Computed values

the gas-phase reaction Ru(CO)4(NMe3) → Ru(CO)4 + NMe3 was studied in r2SCAN-D4//PBE0-D3(BJ) (remark: this method missed its lab check), where its bond dissociation enthalpy at 298 K equals 111.7 kJ/mol.
Within ωB97M(2)//PBE0-D3(BJ), the gas-phase reaction CdF2 → CdF + F is found to have a bond dissociation enthalpy at 298 K of 427.5 kJ/mol.
the gas-phase reaction Cu(hfac)(C2H4) → Cu(hfac) + C2H4 (hfac: hexafluoroacetylacetonato) was studied in PBE0-D3(BJ) (remark: this method missed its lab check), where its bond dissociation enthalpy at 298 K equals 167.3 kJ/mol and its reaction entropy at 298 K and 1 bar equals 162 J/(mol K).
Within ωB97M(2)//PBE0-D3(BJ), the gas-phase reaction MoF2(OH)3 → MoF2(OH)2 + OH (remark: not checked against measurements) is found to have a bond dissociation enthalpy at 298 K of 348.6 kJ/mol.
the gas-phase reaction GaMe2(NHtBu) → GaMe2 + NHtBu was studied in ωB97M(2)//PBE0-D3(BJ) (remark: not checked against measurements), where its bond dissociation enthalpy at 298 K equals 370.7 kJ/mol.
Within r2SCAN-D4//PBE0-D3(BJ), the gas-phase reaction In(allyl) → In + allyl (remark: not checked against measurements; spin-orbit coupling is treated only roughly) is found to have a bond dissociation enthalpy at 298 K of 175.0 kJ/mol.
the gas-phase reaction P(SiH3)Cl2 → PCl2 + SiH3 was studied in PBE0-D3(BJ), where its bond dissociation enthalpy at 298 K equals 244.7 kJ/mol and its reaction entropy at 298 K and 1 bar equals 159 J/(mol K).
the gas-phase reaction ZrCl4(C2H4) → ZrCl4 + C2H4 was studied in ωB97M-V//PBE0-D3(BJ) (remark: not checked against measurements), where its bond dissociation enthalpy at 298 K equals 21.0 kJ/mol, its Gibbs energy of reaction at 298 K and 1 bar equals -16 kJ/mol, its Gibbs energy of reaction at 500 K and 1 bar equals -43 kJ/mol and its Gibbs energy of reaction at 700 K and 1 bar equals -68 kJ/mol.
Within ωB97M-V//PBE0-D3(BJ), the gas-phase reaction GeMe3Cl → GeMe2Cl + Me is found to have a bond dissociation enthalpy at 298 K of 334.9 kJ/mol, a Gibbs energy of reaction at 298 K and 1 bar of 284 kJ/mol, a Gibbs energy of reaction at 500 K and 1 bar of 249 kJ/mol and a Gibbs energy of reaction at 700 K and 1 bar of 214 kJ/mol.
the gas-phase reaction CoCp(CO)(OH2) → CoCp(CO) + H2O was studied in r2SCAN-D4//PBE0-D3(BJ) (remark: this method missed its lab check; a ground state's spin is unsure), where its bond dissociation enthalpy at 298 K equals 28.4 kJ/mol.
the gas-phase reaction Sn(NiPr2)4 → Sn(NiPr2)3 + NiPr2 was studied in PBE0-D3(BJ) (remark: not checked against measurements), where its bond dissociation enthalpy at 298 K equals 181.0 kJ/mol and its reaction entropy at 298 K and 1 bar equals 247 J/(mol K).
Within ωB97M(2)//PBE0-D3(BJ), the gas-phase reaction SnCpCl3 → SnCl3 + Cp (remark: not checked against measurements) is found to have a bond dissociation enthalpy at 298 K of 230.1 kJ/mol.
Within PBE0-D3(BJ), the gas-phase reaction Nb(NtBu)Br3 → Nb(NtBu)Br2 + Br (remark: not checked against measurements) is found to have a bond dissociation enthalpy at 298 K of 379.6 kJ/mol and a reaction entropy at 298 K and 1 bar of 165 J/(mol K).
Within ωB97M-V//PBE0-D3(BJ), the gas-phase reaction WCl5(NCMe) → WCl5 + MeCN (NCMe: acetonitrile) (remark: this method missed its lab check; spin-orbit coupling is treated only roughly) is found to have a bond dissociation enthalpy at 298 K of 72.7 kJ/mol, a Gibbs energy of reaction at 298 K and 1 bar of 33 kJ/mol, a Gibbs energy of reaction at 500 K and 1 bar of 5 kJ/mol and a Gibbs energy of reaction at 700 K and 1 bar of -22 kJ/mol.
Within ωB97M(2)//PBE0-D3(BJ), the gas-phase reaction TiCp2(NEt2)2 → TiCp2(NEt2) + NEt2 (remark: not checked against measurements) is found to have a bond dissociation enthalpy at 298 K of 187.8 kJ/mol.
Within PBE0-D3(BJ), the gas-phase reaction Fe(vtms)(CO)4 → Fe(CO)4 + SiMe3(vinyl) (vtms: vinyltrimethylsilane) (remark: this method missed its lab check; a ground state's spin is unsure) is found to have a bond dissociation enthalpy at 298 K of 116.1 kJ/mol and a reaction entropy at 298 K and 1 bar of 217 J/(mol K).